Calculated properties

a regular silicon-silicon bond near the interface of SiO2 on Si0.75Ge0.25(001) biaxially strained to match silicon (1.6 Å into the Si0.75Ge0.25 from interface 1, total charge +1, reaction: Si-H-Si → Si-Si + H on a nearby anion) was studied in r2SCAN + transition-state theory with a kT/h prefactor (remark: one path at one site in one model; not checked against measurements), where its log₁₀ of the forward reaction rate (s⁻¹) including zero-point energy at 125 °C equals -3.9 and its log₁₀ of the forward reaction rate (s⁻¹) including zero-point energy at 400 °C equals 3.2.
Within HSE06, substitutional Co on the Mo site in freestanding 2H-MoTe2 monolayer (remark: r2SCAN+rVV10 and HSE06 give different structures; such sites, shapes and spins missed their lab check) is found to have a shortest Co–Te bond length, charge state 0 of 2.55 Å and a net atomic charge of Co from Bader analysis, charge state 0 of 0.26 e.
Within HSE06, the hydrogen interstitial next to the hydrogen interstitial in sinoite (disilicon dinitride oxide) (lowest formation energy configuration for each q) (remark: the pair may not be bound; not checked against measurements) is found to have a relaxation volume ΔV_rel of the +2 charge state, Fermi energy at the valence band edge of -4.7 Å3, a V_rel (q = +2, EF = CBM) of 13.8 Å3, a ∂E^f/∂ε_biax, (001) plane, tensile ε > 0, q = +2, EF = VBM of 74 meV/% and a formation energy change per unit tensile strain under [100] uniaxial stress, q = +2, EF at the valence band maximum of 32 meV/%.
The reaction ZrCl4 → ZrCl3* + Cl* on a-HfO2 with a surface OH coverage of 6.7 per nm² (1.19 nm² supercell) was studied in rev-vdW-DF2//r2SCAN+rVV10 (remark: r2SCAN+rVV10 missed its lab check on barriers; one patch of a glass that a learned potential made), where its transition-state energy referenced to the reactants at infinite separation equals -1.35 eV.
single Sb atom on freestanding 1H-MoSe2 monolayer with one Se vacancy in the top Se layer was studied in rev-vdW-DF2 on r2SCAN+rVV10 geometries (remark: not checked against measurements), where its penetration barrier from above, relative to the landing site equals 6.51 eV and its Ea for penetration of the sheet from below, from the landing site equals 3.31 eV.
Within PBE0-D3(BJ)/SMD//B3LYP-D4, H3O⁺-mediated Si–N bond hydrolysis in Si(NH2)3–N(CH3)2 (SiCN cluster model) in aqueous solution (3 extra explicit H2O, [etchant] = 1 M, associative alternative to the lowest pathway found) (remark: this method missed its lab check; ωB97M-V's Si-N barriers are far below those from measured etch rates) is found to have a Gibbs free energy barrier at 25 °C (largest rise from the reactants or any preceding minimum) of 36.2 kJ/mol.
Within r²SCAN, an In atom (bonded to 6 O; to 5 O without the defect; 2.53 Å from the defect) at interstitial H (charge -1; as a hydroxyl; nearest metals In at 2.3 Å, Ga at 2.5 Å, In at 2.5 Å, Ga at 2.8 Å and Zn at 3.0 Å) in InGaZnO4 (amorphous, quench rate = 3 K/ps) (remark: such values missed their lab check, which had only other elements; a learned potential made the glass; metals trap two of the electrons, and in HSE06 such forms are almost never as stable as charge +1) is found to have a quadrupole coupling constant C_Q of ¹¹⁵In of 361 MHz and a η (EFG) of 0.04.
wurtzite AlN with 8.33% Zn and 8.33% Sn on the cation sublattice (unstressed, disorder represented by a single Al40Zn4Sn4N48 quasirandom cell) was studied in PBEsol (remark: not checked against measurements), where its unit-cell dimension a equals 3.156 Å and its c-axis length equals 5.060 Å.
Within PBEsol, m-phase Hf0.5Zr0.5O2 with P21/c symmetry (lattice-matched to the polar phase's (001) plane under -1% biaxial strain, own minimum-energy orientation, cation disorder from a single Hf16Zr16O64 SQS) (remark: not checked against measurements) is found to have a mean strain-clamped static permittivity, electronic plus ionic of 18.9, an out-of-plane static permittivity at fixed strain, long axis along the film normal and twofold axis in plane of 15.8, a mean electronic dielectric constant of 5.16, a lowest principal static dielectric constant at constant strain of 15.5, an intermediate principal component of the static permittivity tensor (clamped) of 20.0 and a largest eigenvalue of the static dielectric tensor at fixed strain of 21.1.
Within optB88-vdW//r2SCAN+rVV10, the reaction Si-H* + RuCpEt(CO)2 → Si-Et* + RuH(C5H5)(CO)2 (RuCpEt(CO)2 = dicarbonyl(cyclopentadienyl)(ethyl)ruthenium) on Si(100)-(2×1) with two H per dimer, one on each dimer atom (1.18 nm² supercell) (remark: not checked against measurements) is found to have a reaction energy to the adsorbed products, relative to the separated reactants of -1.28 eV, a reaction energy between isolated reactants and isolated products of -0.69 eV and a reaction energy for desorption of the gaseous product of 0.59 eV.
Within r2SCAN+rVV10, one Kr atom in a-C:H with a hydrogen content of 36 at.% (simulation cell C96H54) (saddle-point configuration in one cell's bottleneck window, ringed by 24 C atoms, centered 1.75 Å from the nearest glass atom before guest insertion, minimum guest–host separation 2.17 Å (Kr–H)) (remark: the glass is a bond-switching model) is found to have a harmonic vibrational frequency of the guest's highest mode with the glass atoms frozen of 220 1/cm and a harmonic wavenumber ν̃ of the 2nd highest guest mode in a rigid glass matrix of 80 1/cm.
The etch step (*O)2SiF2 + HF(g) + HF(g) → (*O)SiF3 + *OH + HF(g) (HF breaking the Si-O back bond, with a second HF as the proton's relay) on amorphous SiO2 with 4.1 F per nm² (at the Si that starts bonded to F at 1.56, F at 1.58, O at 1.60 and O at 1.61 Å, whose 1.61 Å bond breaks, 1.45 nm² cell) was studied in HSE06-D3(BJ)//r2SCAN+rVV10 with a CCSD(T) cluster correction (remark: r2SCAN+rVV10 missed its lab check on barriers; a lower adsorbed state, with the proton already passed, may exist; one patch of a glass that a learned potential made; one site of one small amorphous model; the surface is metastable, as it has a lower form), where its activation energy from the adsorbed state equals 0.95 eV and its maximum energy increase from any state to any later state along the reaction path, counting desorption equals 0.95 eV.
gaseous ScCl2(SH)⁻ (doublet, anion of: dichloro(sulfanyl)scandium) was studied in ωB97X-D3(BJ), where its zero-point energy correction equals 0.282 eV, its minimum harmonic frequency ω_min equals 72 1/cm and its highest ν_harm equals 2724 1/cm.
The reaction O-H* + MoCp2H2 → O-MoH2(C5H5)* + CpH (MoCp2H2 = bis(cyclopentadienyl)dihydridomolybdenum) on amorphous WO3 with 4.1 OH per nm² (a model of tungsten's native oxide) (1.46 nm² cell) was studied in r2SCAN+rVV10 (remark: not checked against measurements; one patch of a glass that a learned potential made), where its reaction energy to the adsorbed products, relative to the separated reactants equals -0.77 eV, its reaction energy between isolated reactants and isolated products equals 0.59 eV and its reaction energy for desorption of the gaseous product equals 1.36 eV.
Within r2SCAN+rVV10, CF3COOH adsorbed on bare NiSi(010), in the setting Pnma, whose b is the shortest axis (coverage 0.89 per nm², intact) (remark: the thin slab distorts; the surface is metastable, as it has a lower form; at best metastable, as a reacted form is lower in r2SCAN+rVV10) is found to have a deformation energy of the substrate of 0.26 eV, an adsorbate deformation energy of 3.06 eV, an interaction energy between the deformed adsorbate and the deformed surface of -5.68 eV and a change in nonlocal dispersion energy on adsorption of -0.38 eV.
the reaction Ni(CH2CHCH2)(Cp)* → Ni(Cp)* + CH2CHCH2* on Al/Ni-terminated NiAl(110) was studied in harmonic transition-state theory on RPBE//rev-vdW-DF2 (remark: DFT didn't follow the whole path), where its log10 of the reverse reaction rate per site in s⁻¹ at unit coverages and 300 °C equals -9.1 and its log10 of the reactive sticking coefficient at 300 °C equals -22.1.
Within r2SCAN+rVV10 on r2SCAN geometries, an K atom dissolved interstitially in amorphous MgAl2O4 (charge q = +1, EF − E_VBM = Eg/2, mean of the per-cell minimum-energy sites) (remark: not checked against measurements; a learned potential made the glass) is found to have an insertion energy relative to bulk K of -1.37 eV and an E_sol (ref. free K atom) of -2.29 eV.
a-Ga-Zn-O (Ga:Zn = 2:1) containing an O_i defect (where, in charge state 0, a peroxide bond joins an O bound to Ga (1.90 Å) and Zn (2.15, 2.31 Å) with an O bound to Zn (2.01, 2.04 Å), EF at the conduction band bottom, referenced to half the energy of O2) was studied in HISS (remark: a learned potential made the glass; not checked against measurements, and a related check on crystals missed; a single hole may be bound too weakly; one site in one model), where its E_f (q = -1) equals -0.88 eV.
An O atom (bonded to 3 Ga; 2.40 Å from the defect) at an O vacancy holding two H (charge 0; as two H on metals; the missing O was bonded to 3 Ga; nearest metals Ga at 1.6 Å, Ga at 1.8 Å, Ga at 2.7 Å, Ga at 2.8 Å and Ga at 3.4 Å) in am-Ga2O3 was studied in LAK on r2SCAN geometries (remark: such values missed their lab check; a learned potential made the glass), where its electric quadrupole coupling constant C_Q of the O-17 nucleus equals 5.43 MHz.
An ordered monolayer of the carboxylic acid C11H5F17O2 (R-COOH → RCOO* + H*, R = 1H,1H,2H,2H-perfluorodecyl, H* on a surface anion) on bare α-Al2O3(0001) slab (coverage 2.04 molecules nm⁻², 2 per surface cell) was studied in BEEF-vdW on rev-vdW-DF2 geometries (remark: not checked against measurements; a surface atom has sunk, which raises the work function, and another form may be as low), where its ΔE_rxn per molecule (vs uncoated surface + gas, negative if favourable) equals -3.03 eV.
Within scalar-relativistic MP2, a pair of neutral F and Ti atoms in vacuum (head-on approach along the lowest potential curve found, at the stated c.m. energy) (remark: not checked against measurements) is found to have a r_min(E = 1 eV) of 1.292 Å, a r_min(E = 3 eV) of 1.250 Å, a r_min(E = 10 eV) of 1.148 Å, a r_min(E = 30 eV) of 0.982 Å, a r_min(E = 100 eV) of 0.754 Å and a r_min(E = 300 eV) of 0.570 Å.
Within r2SCAN-D4//ωB97X-D3(BJ), the reactant complex of the gas-phase oxidative addition Ru(CO)3 + CH3CH2I → Ru(C2H5)I(CO)3 (singlet) (remark: not checked against measurements) is found to have an enthalpy at 298 K with respect to the infinitely separated reactants of -122.2 kJ/mol.
Within harmonic transition-state theory on r2SCAN+rVV10//rev-vdW-DF2, the Mo(PF2)2(PF3)2* fragmentation step giving Mo(PF2)2(PF3)* + PF3* on an Mo(110) slab (remark: the same calculation in rev-vdW-DF2 missed its lab check on barriers; only an estimate, as no saddle converged) is found to have a log10(kf/s⁻¹) at 200 °C of 8.2, a log10(kf/s⁻¹) at 300 °C of 9.2 and a log10(kf/s⁻¹) at 400 °C of 9.9.
An inhibitor layer of pyridine (bound by pyridine → C5H4N* + ½ H2) on clean Pt(111) (1.67 nm² supercell) was studied in optB88-vdW//r2SCAN+rVV10 (remark: r2SCAN+rVV10 missed its lab check on layers' densities and losses), where its maximum coverage before sites run out or added molecules gain over 1.1 eV less than the first equals 4.2 molecules per nm².
Co(iPr-amd) adsorbed on Co(0001) (iPr-amd: N,N'-diisopropylacetamidinate) was studied in rev-vdW-DF2, where its total net Bader charge summed over the adsorbate atoms equals -0.16 e, its work function change upon adsorption at one adsorbate per 1.33 nm² equals -1.42 eV and its highest harmonic vibrational frequency of the adsorbate equals 3057 1/cm.
Within r2SCAN+rVV10, a bilayer of α-In2Se3 (fourfold side down) on α-In2Se3 (fourfold side up) sliding from AcBbA BcCaB to AcBbA CaAbC stacking (sites lettered from the bottom, anions in capitals) (remark: not checked against measurements; a layer's own planes slip at some shifts, so it may keep its form only by symmetry) is found to have a unit-cell parameter frozen at the single-layer value of 4.028 Å, a change in the electrostatic potential step (top vacuum minus bottom vacuum) of 1.4 mV, a switchable vertical polarization in 2D (half the absolute difference in areal dipole density between the two states) of 0.006 pC/m, an Eb of 15.08 meV Å⁻² and a τ_max for interlayer sliding of 310 MPa.
Within one-shot HSE06 on r2SCAN+rVV10 orbitals and geometries, a free-standing (110) film of 6 cation layers cut from tetragonal (P42/nmc) Hf0.5Zr0.5O2 (indexed on a 3.6 × 3.6 × 5.2 Å cell, Hf and Zr in alternate planes, with 1 × (O replaced by 2 Cl) on each face per 26 Å² cell) (remark: not checked against measurements; the film left that phase as it relaxed, and what it became depends on the search) is found to have a slab excess energy over the bulk crystal and isolated HCl and H2O at 0 K, divided by the combined area of both faces of 0.860 J/m², an excess energy over the bulk monoclinic (P21/c) polymorph and free HCl and H2O molecules at 0 K of 360.5 meV per cation and a formation energy of the Cl-substituted slab from the clean slab and HCl with loss of H2O, per O replaced by 2 Cl (negative if favourable) of -1.560 eV.
the gas-phase dissociative ionization e⁻ + TaCl3(NH2) → TaCl3⁺ + NH2 + 2 e⁻ was studied in PBE0-D3(BJ)//ωB97X-D3(BJ) (remark: not checked against measurements), where its 0 K thermochemical limit for the reaction equals 11.60 eV.
gaseous V(SH)2⁻ (quintet, anion of: bis(sulfanyl)vanadium) was studied in ωB97X-D3(BJ), where its V(center)–S(ligand) distance equals 2.397 Å and its S–V–S angle equals 180 °.
trigonal MoNiP8 [P-31c, trigonal] (r²SCAN geometry) was studied in LAK + Boltzmann transport with a constant mean free path (remark: the same calculation in r2SCAN missed its lab check; the mean Hall coefficient's sign depends on the scattering that is assumed), where its ordinary Hall coefficient R0 at 295 K in a weak field parallel to a (negative for electron-like carriers) equals 10.6 ×10⁻¹⁰ m³/C, its RH (ordinary, B → 0, B ∥ c, T = 295 K, negative if electron-like) equals 83.2 ×10⁻¹⁰ m³/C and its 295 K ordinary Hall coeff. (low field, avg. over directions, − for electrons, + for holes) equals 34.8 ×10⁻¹⁰ m³/C.
Within rev-vdW-DF2//r2SCAN+rVV10, the reaction AlH3(NMe3) → AlH3* + NMe3 (AlH3(NMe3) = trihydrido(trimethylamine)aluminium) on a-Si3N4 with an areal density of 4.3 per nm² for NH2 and 4.3 per nm² for NH (1.16 nm² supercell) (remark: r2SCAN+rVV10 missed its lab check on barriers; its edge-sharing tetrahedra may be unusually reactive; one patch of a glass that a learned potential made; the saddle may be that of another motion; the slab has a lower form) is found to have an activation barrier from the adsorbed state of 0.39 eV and a transition-state energy referenced to the reactants at infinite separation of -0.61 eV.
Within r²SCAN, Si substituting for Al at the coincidence interface of RuAl(110) with N-terminated TiN(111) (one solute atom per 1.64 nm², matched at 13:21 surface cells, rotated by 11.3°, TiN strained by 1.7% and -1.2%) (remark: not checked against measurements; an idealized interface, with no sites tried inside the TiN) is found to have a min E_seg vs. substitutional solute in bulk RuAl (E_seg < 0: segregation favored) of 0.02 eV.